First-principles data

compound	space group	case	method	remark	EA [eV]
(001) NaCl-type NaH surface	-	14.3 Å thick film	r²SCAN+D3(BJ)	-	0.62
(11-20) Ba4N2HBr surface	R-3m	10.0 Å thick film	TM	-	1.44
4H-PbI2	P63mc	freestanding sheet, thickness 1 layer	r²SCAN+rVV10	-	3.72
La2PbI2	P-3m1	freestanding sheet, 3L	LDA	-	4.59
(11-20) NaLuSe2 surface	R-3m	10.0 Å thick film	HSE06	-	2.63
(010) CsMgInAs2 surface	C2/m	4.4 Å thick film	PBEsol	-	2.87
(100) HgSe surface	Pmn21	15.8 Å thick film	mTASK	-	4.10
(010) PbCd2Se3 surface	C2/c	6.2 Å thick film	r²SCAN	-	3.96
BiF2Cl	-	film with its surfaces parallel to the (001) planes, ~14 Å thick, indexed on the ordered crystal's axes, outermost F replaced by H	MS-B86bl	-	3.65
(001) NiTi2O5 surface	Cmcm	14.8 Å thick film	HISS	-	2.67
(11-20) PbSn2Se2Te surface	P3m1	4.3 Å thick film	HISS+SOC	-	3.60
(100) InAl2As3 surface	Cmc21	12.3 Å thick film	PBEsol	-	4.01
RhPSe	P213	(001) surface, 11.6 Å film	HSE06	-	4.77
(010) KHO surface	P21/c	9.8 Å thick film	r²SCAN+rVV10	-	0.72
Zr2Sn3S3Se7	Cm	freestanding sheet, thickness 1 layer	r²SCAN	doubtful	5.88
CaLaAgTe3	P21/m	(110) surface, 7.7 Å film	PBEsol	-	3.37
(110) CuBO2 surface	I-42d	12.2 Å thick film	HISS	-	2.45
Li2TlCl3	-	film with its surfaces parallel to the (010) planes, ~8 Å thick, indexed on the ordered crystal's axes, outermost Tl replaced by Cs	PBEsol	-	1.63
UB2O6	C2	freestanding sheet, thickness 1 layer	HSE06+D3(BJ)	-	4.31
HfS2	-	substitutional niobium on the hafnium site (Nb_Hf) in a sheet, sublattice concentration 1/16	HISS	doubtful	5.20
(100) K2LaReN4 surface	I-4	15.2 Å thick film	HSE06	-	1.36
(010) B3NPAs surface	Cm	8.9 Å thick film	r²SCAN	-	4.20
Be2Y2SiO7	P-421m	(100) surface, 7.3 Å film	HSE06	-	1.27
(010) BaSrCdPBi surface	Cmc21	17.0 Å thick film	HSE06	-	2.11